{"compound": "CaGa2S4", "space_group": "Fddd", "method": "DFT (r2SCAN)", "dE_g/dP [meV/GPa]": -3.8, "theoretical change in band gap per unit volumetric strain [eV]": 0.18, "theoretical derivative of the smallest direct gap with respect to ln V [eV]": 0.27, "modulus of hydrostatic compression [GPa]": 45.7}
{"compound": "YAgSe2", "space_group": "P212121", "method": "DFT (r2SCAN)", "dE_g/dP [meV/GPa]": -47.5, "theoretical change in band gap per unit volumetric strain [eV]": 2.68, "theoretical derivative of the smallest direct gap with respect to ln V [eV]": 2.68, "modulus of hydrostatic compression [GPa]": 56.4}
{"compound": "C12H16F6N2O4V2", "space_group": "P-1, No. 2", "method": "r2SCAN+rVV10", "dE_g/dP [meV/GPa]": 137, "theoretical change in band gap per unit volumetric strain [eV]": -3.79, "theoretical derivative of the smallest direct gap with respect to ln V [eV]": -3.84, "relative change in magnetic moment per unit volumetric strain, (dM/M)/(dV/V)": 0.08, "modulus of hydrostatic compression [GPa]": 27.7}
{"compound": "rubidium iron sulfide (Rb3FeS3)", "space_group": "P21/c, No. 14", "method": "r2SCAN+rVV10", "dE_g/dP [meV/GPa]": -3.9, "theoretical change in band gap per unit volumetric strain [eV]": 0.08, "theoretical derivative of the smallest direct gap with respect to ln V [eV]": 0.09, "relative change in magnetic moment per unit volumetric strain, (dM/M)/(dV/V)": 0.09, "modulus of hydrostatic compression [GPa]": 20.4}
{"compound": "Ti-Mn-Ir-Al compound TiMnIrAl", "space_group": "I-4m2, No. 119", "method": "DFT (r2SCAN)", "dE_g/dP [meV/GPa]": -3.8, "theoretical change in band gap per unit volumetric strain [eV]": 0.63, "theoretical derivative of the smallest direct gap with respect to ln V [eV]": 0.81, "relative change in magnetic moment per unit volumetric strain, (dM/M)/(dV/V)": 0.93, "modulus of hydrostatic compression [GPa]": 164}
{"compound": "half-Heusler TbPtSb", "method": "DFT (r2SCAN)", "remark": "4f levels left out", "dE_g/dP [meV/GPa]": 73.6, "theoretical change in band gap per unit volumetric strain [eV]": -8.01, "theoretical derivative of the smallest direct gap with respect to ln V [eV]": -8.01, "modulus of hydrostatic compression [GPa]": 109}
{"compound": "barium strontium magnesium phosphide (BaSrMgP2)", "space_group": "Cmc21, No. 36", "method": "r2SCAN+rVV10", "dE_g/dP [meV/GPa]": -48.7, "theoretical change in band gap per unit volumetric strain [eV]": 2.16, "theoretical derivative of the smallest direct gap with respect to ln V [eV]": 1.75, "modulus of hydrostatic compression [GPa]": 44.4}
{"compound": "CsAl3(Se2O5)3(SeO3)2", "space_group": "P-62c, No. 190", "method": "DFT (r2SCAN)", "dE_g/dP [meV/GPa]": 59.2, "theoretical change in band gap per unit volumetric strain [eV]": -2.22, "theoretical derivative of the smallest direct gap with respect to ln V [eV]": -2.30, "modulus of hydrostatic compression [GPa]": 37.4}